Simulation summary

With LDA, we obtain for rutile TiO2 ((111) film at +0.5% biaxial strain, space group C2/m) (remark: not checked against measurements) a deformation energy vs. the unstressed lattice of 2.2 meV per formula unit and a mean in-plane stress σ_∥ (tension positive) of 2.2 GPa.